When orthorhombic YIn₂GaAs₄ (Pmm2, No. 25) is calculated with MACE-MPA-0 (machine-learned potential), the formation energy is -0.32 eV atom⁻¹.
When orthorhombic ZrNbTa₂Si₄ (Pmmm, No. 47) is calculated with DFT (LDA) (remark: doubtful: it includes the strain energy of another functional's geometry), the formation energy is -0.38 eV atom⁻¹.
We ran PET-OMAD-S (machine-learned potential) on hexagonal Al₄SbPS₃ (P6̄m2, No. 187) and found that its formation energy is -0.38 eV atom⁻¹.
When trigonal Sn₂Si₃C₄Ge (P3m1, No. 156) is calculated with LAK (remark: doubtful: it includes the strain energy of another functional's geometry), the formation energy is 0.25 eV atom⁻¹.